First-principles data

Compound & System & Functional & Remark & Result \\
\hline
amorphous Si3N4 with 4.3 NH2 and 4.3 NH per nm² & reaction N-H* + Mo(MeCp)(CO)2(NO) → N-Mo(CO)2(NO)* + MeCpH (Mo(MeCp)(CO)2(NO) = dicarbonyl(methylcyclopentadienyl)(nitrosyl)molybdenum) at a full inhibitor layer of acetylacetone (enol) (bound by Hacac + NH2* → C5H7O2* + NH3; 3.4 per nm²), 1.16 nm² cell, gas at 10 Pa & transition-state theory on HSE06-D3(BJ)//r2SCAN+rVV10 & not checked against measurements; from a constrained structure, not a true saddle; its edge-sharing tetrahedra may be unusually reactive; one patch of a glass that a learned potential made; the final products' energy is unknown; the slab has a lower form; with estimated vibrations & log10(net TOF / s⁻¹) at 150 °C, without competing reactions -63.4; log10(net TOF / s⁻¹) at 250 °C, without competing reactions -51.8; log10(net TOF / s⁻¹) at 350 °C, without competing reactions -43.8 \\
a-SiO2 with a surface OH coverage of 4.1 per nm² & reaction O-H* + Ru(tmm)(CO)3 → O-Ru(CO)3(tmm·H)* (Ru(tmm)(CO)3 = tricarbonyl(trimethylenemethane)ruthenium) at a full inhibitor layer of butyltrihydroxysilane (bound by Si(nBu)(OH)3 + H* → SiC4H11O2* + H2O; 2.8 per nm²), surface cell area 1.45 nm², p = 10 Pa & transition-state theory on optB88-vdW//r2SCAN+rVV10 & not checked against measurements; from a constrained structure, not a true saddle; one patch of a glass that a learned potential made; the product can fall back, so it assumes a further step that takes 1 s; the slab has a lower form; the true top may be higher; with estimated vibrations & log10(net TOF / s⁻¹) at 150 °C, without competing reactions -10.3; log10(net TOF / s⁻¹) at 250 °C, without competing reactions -11.1; log10(net TOF / s⁻¹) at 350 °C, without competing reactions -11.6 \\
clean Ru(0001) & reaction C6H17N2Si* + H2 → SiMe2(NMe2)2 + H* at a full inhibitor layer of bis(dimethylamino)dimethylsilane (bound by SiMe2(NMe2)2 → SiC6H17N2* + ½ H2; 1.9 per nm²), surface cell area 1.57 nm², p = 10 Pa & transition-state theory on r2SCAN+rVV10 & this method missed its lab check on layers' densities and losses; the loss may only thin the layer; the reference surface relaxed to a lower form & log10(net TOF / s⁻¹) at 150 °C, without competing reactions -0.1; log10(net TOF / s⁻¹) at 250 °C, without competing reactions 0.6; log10(net TOF / s⁻¹) at 350 °C, without competing reactions 1.1; log10(net TOF / s⁻¹) at 450 °C, without competing reactions 1.4 \\
a-Al2O3 with a surface OH coverage of 7.2 per nm² & reaction O-H* + MoO2Cl2 → O-MoO2Cl* + HCl at a full inhibitor layer of methanethiol (bound by MeSH + OH* → CH3S* + H2O; 4.5 per nm²), less one molecule per cell,, surface cell area 1.11 nm², p = 10 Pa & transition-state theory on optB88-vdW//r2SCAN+rVV10 & not checked against measurements; an unconfirmed saddle; one patch of a glass that a learned potential made; the separated products may be too high; the slab has a lower form; with estimated vibrations & log10(net TOF / s⁻¹) at 250 °C, without competing reactions -2.0; log10(net TOF / s⁻¹) at 400 °C, without competing reactions -2.0; log10(net TOF / s⁻¹) at 550 °C, without competing reactions -2.0 \\
bare W(110) & reaction Mo(NMe2)4 → C8H23MoN4* + H* (by C-H scission; Mo(NMe2)4 = tetrakis(dimethylamido)molybdenum) at a full inhibitor layer of acetylacetone (enol) (bound by Hacac → C5H7O2* + ½ H2; 2.7 per nm²), 1.48 nm² cell, gas at 10 Pa & transition-state theory on r2SCAN+rVV10 & not checked against measurements; a product has no bond to the surface, and might desorb; assumes that the H is carried off; with estimated vibrations & log10(net TOF / s⁻¹) at 150 °C, without competing reactions -17.7; log10(net TOF / s⁻¹) at 250 °C, without competing reactions -15.5; log10(net TOF / s⁻¹) at 350 °C, without competing reactions -14.0 \\